Simulation summary

* AtO6RbSr2 in R-3: DFT-r2SCAN mean Bader charge on rubidium atoms 0.85 e, mean Bader charge on strontium atoms 1.65 e, mean Bader charge on astatine atoms 3.31 e, mean Bader charge on oxygen atoms -1.24 e
* La-Cu-In compound LaCuIn5 in P4/mmm: DFT-r2SCAN mean Bader charge on lanthanum atoms 1.24 e, mean Bader charge on copper atoms -0.37 e, mean Bader charge on indium atoms -0.18 e
* Sr-Pt-Sn compound Sr2Pt2Sn3 in C2/m: DFT-r2SCAN mean Bader charge on strontium atoms 1.36 e, mean Bader charge on platinum atoms -1.41 e, mean Bader charge on tin atoms 0.03 e
* RbGe3P3 in Pmc21: r2SCAN+rVV10 mean Bader charge on rubidium atoms 0.79 e, mean Bader charge on germanium atoms 0.47 e, mean Bader charge on phosphorus atoms -0.73 e
* potassium lead bromide (K2PbBr6) in P21/c: r2SCAN+rVV10 mean Bader charge on potassium atoms 0.86 e, mean Bader charge on lead atoms 1.44 e, mean Bader charge on bromine atoms -0.53 e
* Ca-La-In compound Ca2LaIn3 in Cmmm: DFT-r2SCAN mean Bader charge on calcium atoms 1.31 e, mean Bader charge on lanthanum atoms 1.20 e, mean Bader charge on indium atoms -1.28 e
* cesium thallium cerium bromide (CsTlCeBr6) in P-31c: r2SCAN+rVV10 mean Bader charge on cesium atoms 0.87 e, mean Bader charge on thallium atoms 0.72 e, mean Bader charge on cerium atoms 2.05 e, mean Bader charge on bromine atoms -0.61 e
* terbium nickel arsenide (Tb2NiAs2) in P63/mmc: DFT-r2SCAN mean Bader charge on terbium atoms 1.68 e, mean Bader charge on nickel atoms -0.42 e, mean Bader charge on arsenic atoms -1.46 e
* Y-Zr-Ga compound YZrGa6 in P4/mmm: DFT-r2SCAN mean Bader charge on yttrium atoms 1.47 e, mean Bader charge on zirconium atoms 1.29 e, mean Bader charge on gallium atoms -0.46 e
* calcium copper chromium selenide (CaCuCrSe3) in P21/m: DFT-r2SCAN mean Bader charge on calcium atoms 1.50 e, mean Bader charge on copper atoms 0.27 e, mean Bader charge on chromium atoms 1.28 e, mean Bader charge on selenium atoms -1.02 e
* copper nickel sulfide (CuNi2S4) in Cmmm: DFT-r2SCAN mean Bader charge on copper atoms 0.61 e, mean Bader charge on nickel atoms 0.75 e, mean Bader charge on sulfur atoms -0.53 e
* Sr-Ga-Sn compound SrGaSn in P63/mmc: DFT-r2SCAN mean Bader charge on strontium atoms 1.35 e, mean Bader charge on gallium atoms -0.45 e, mean Bader charge on tin atoms -0.90 e
* H2O6P2Pa in P-3m1: r2SCAN+rVV10 mean Bader charge on protactinium atoms 2.88 e, mean Bader charge on hydrogen atoms -0.57 e, mean Bader charge on phosphorus atoms 3.68 e, mean Bader charge on oxygen atoms -1.52 e
* CsKNbS2Se in P-1: r2SCAN+rVV10 mean Bader charge on cesium atoms 0.81 e, mean Bader charge on potassium atoms 0.84 e, mean Bader charge on niobium atoms 1.64 e, mean Bader charge on selenium atoms -1.09 e, mean Bader charge on sulfur atoms -1.10 e
* U2Ni3CuSi4 in P-4m2: DFT-r2SCAN mean Bader charge on uranium atoms 1.58 e, mean Bader charge on nickel atoms -0.82 e, mean Bader charge on copper atoms -0.40 e, mean Bader charge on silicon atoms -0.08 e
* Ca-Pt-Sn compound CaPt4Sn2 in P42/mnm: DFT-r2SCAN mean Bader charge on calcium atoms 1.45 e, mean Bader charge on platinum atoms -0.72 e, mean Bader charge on tin atoms 0.71 e